Computed values

Cu(Zr) Σ11 (332)/[1-10] symmetric tilt grain boundary, fcc Cu host with Zr at the boundary, lowest-energy site, one solute atom per 1.20 nm² by DFT (r2SCAN) -> nearest Cu neighbour distance from the Zr solute 2.61 angstrom, q_Bader of the Zr solute 1.57 e, Voronoi polyhedral volume of the Zr solute atom 14.5 Å^3